1. Al3AsTe3 (Cm): r2SCAN+rVV10 hole effective mass along the b axis 0.26 mₑ, hole effective mass mh* at 4° from the (001) normal 2.6 mₑ, mh* (4° from a) 6.9 mₑ
2. RbNaReBr6 (P-31c): DFT-HSE06 calculated energy band gap 2.9 eV